Simulation summary

As1 Pt5 Tl1 (space group P4/mmm), conduction electrons; HSE06 with spin–orbit coupling; Seebeck coefficient (1e+18 cm⁻³ doping, 900 K) -5 μV K⁻¹; Seebeck coefficient (1e+19 cm⁻³ doping, 900 K) -5 μV K⁻¹; Seebeck coefficient (1e+20 cm⁻³ doping, 900 K) -6 μV K⁻¹; Seebeck coefficient (1e+21 cm⁻³ doping, 900 K) -17 μV K⁻¹
anorthite (CaAl₂Si₂O₈) (space group P1̄), valence-band holes; HSE06 with spin–orbit coupling (remark: The holes are so heavy that they may hop rather than move in bands, which the calculation assumes); Seebeck coefficient (1e+18 cm⁻³ doping, 900 K) 832 μV K⁻¹; Seebeck coefficient (1e+19 cm⁻³ doping, 900 K) 633 μV K⁻¹; Seebeck coefficient (1e+20 cm⁻³ doping, 900 K) 435 μV K⁻¹; Seebeck coefficient (1e+21 cm⁻³ doping, 900 K) 236 μV K⁻¹
Ag2 Cd1 Ge1 Se2 Te2 (space group Fmm2), conduction electrons; HSE06 with spin–orbit coupling; Seebeck coefficient (1e+18 cm⁻³ doping, 900 K) -196 μV K⁻¹; Seebeck coefficient (1e+19 cm⁻³ doping, 900 K) -190 μV K⁻¹; Seebeck coefficient (1e+20 cm⁻³ doping, 900 K) -115 μV K⁻¹
Mg2WO5 (space group Cmcm), electrons; r²SCAN with spin–orbit coupling; Seebeck coefficient (1e+18 cm⁻³ doping, 900 K) -717 μV K⁻¹; Seebeck coefficient (1e+19 cm⁻³ doping, 900 K) -519 μV K⁻¹; Seebeck coefficient (1e+20 cm⁻³ doping, 900 K) -324 μV K⁻¹; Seebeck coefficient (1e+21 cm⁻³ doping, 900 K) -152 μV K⁻¹
As2 S2 Se1 (space group P2₁/c), valence-band holes; r²SCAN with spin–orbit coupling (remark: The undoped crystal's own electrons and holes change the coefficient by 10 μV/K or more up to 10¹⁸ per cm³ at 900 K, and the second set's often at heavier doping and lower temperature too. Those values hang on the gap, and on giving electrons and holes the same relaxation time. r2SCAN usually makes a gap too narrow. HSE06 gives these bands a gap of 1.80 eV); Seebeck coefficient (1e+18 cm⁻³ doping, 900 K) 707 μV K⁻¹; Seebeck coefficient (1e+19 cm⁻³ doping, 900 K) 520 μV K⁻¹; Seebeck coefficient (1e+20 cm⁻³ doping, 900 K) 325 μV K⁻¹; Seebeck coefficient (1e+21 cm⁻³ doping, 900 K) 145 μV K⁻¹
beta′-Mg₉Si₅, valence-band holes; HSE06 with spin–orbit coupling; Seebeck coefficient (1e+18 cm⁻³ doping, 900 K) -29 μV K⁻¹; Seebeck coefficient (1e+19 cm⁻³ doping, 900 K) 26 μV K⁻¹; Seebeck coefficient (1e+20 cm⁻³ doping, 900 K) 193 μV K⁻¹; Seebeck coefficient (1e+21 cm⁻³ doping, 900 K) 104 μV K⁻¹
Ba1 Ca1 O8 S2 (space group P3̄m1), valence-band holes; HSE06 with spin–orbit coupling; Seebeck coefficient (1e+18 cm⁻³ doping, 900 K) 821 μV K⁻¹; Seebeck coefficient (1e+19 cm⁻³ doping, 900 K) 622 μV K⁻¹; Seebeck coefficient (1e+20 cm⁻³ doping, 900 K) 425 μV K⁻¹; Seebeck coefficient (1e+21 cm⁻³ doping, 900 K) 233 μV K⁻¹
Mo1 O3 (space group Pc), conduction electrons; r²SCAN with spin–orbit coupling; Seebeck coefficient (1e+18 cm⁻³ doping, 900 K) -788 μV K⁻¹; Seebeck coefficient (1e+19 cm⁻³ doping, 900 K) -590 μV K⁻¹; Seebeck coefficient (1e+20 cm⁻³ doping, 900 K) -392 μV K⁻¹; Seebeck coefficient (1e+21 cm⁻³ doping, 900 K) -202 μV K⁻¹
Cu1 Nd1 O1 Te1 (space group P4/nmm), valence-band holes; r²SCAN with spin–orbit coupling; Seebeck coefficient (1e+18 cm⁻³ doping, 900 K) 645 μV K⁻¹; Seebeck coefficient (1e+19 cm⁻³ doping, 900 K) 449 μV K⁻¹; Seebeck coefficient (1e+20 cm⁻³ doping, 900 K) 261 μV K⁻¹; Seebeck coefficient (1e+21 cm⁻³ doping, 900 K) 114 μV K⁻¹
ordered Mg₀.₂₅Zn₀.₇₅O (space group Pmn2₁), valence-band holes; r²SCAN with spin–orbit coupling; Seebeck coefficient (1e+18 cm⁻³ doping, 900 K) 831 μV K⁻¹; Seebeck coefficient (1e+19 cm⁻³ doping, 900 K) 633 μV K⁻¹; Seebeck coefficient (1e+20 cm⁻³ doping, 900 K) 435 μV K⁻¹; Seebeck coefficient (1e+21 cm⁻³ doping, 900 K) 241 μV K⁻¹
arsenopyrite FeAsS, valence-band holes; r²SCAN with spin–orbit coupling (remark: The undoped crystal's own electrons and holes change the coefficient by 10 μV/K or more up to 10¹⁸ per cm³ at 600 K and up to 10²⁰ at 900 K, and the second set's often at heavier doping and lower temperature too. Those values, of which some even have their sign reversed, hang on the gap, and on giving electrons and holes the same relaxation time. r2SCAN usually makes a gap too narrow); Seebeck coefficient (1e+18 cm⁻³ doping, 900 K) -99 μV K⁻¹; Seebeck coefficient (1e+19 cm⁻³ doping, 900 K) 141 μV K⁻¹; Seebeck coefficient (1e+20 cm⁻³ doping, 900 K) 443 μV K⁻¹; Seebeck coefficient (1e+21 cm⁻³ doping, 900 K) 264 μV K⁻¹
CoO2H (space group R-3m), holes; HSE06 with spin–orbit coupling; Seebeck coefficient (1e+18 cm⁻³ doping, 900 K) 860 μV K⁻¹; Seebeck coefficient (1e+19 cm⁻³ doping, 900 K) 662 μV K⁻¹; Seebeck coefficient (1e+20 cm⁻³ doping, 900 K) 463 μV K⁻¹; Seebeck coefficient (1e+21 cm⁻³ doping, 900 K) 267 μV K⁻¹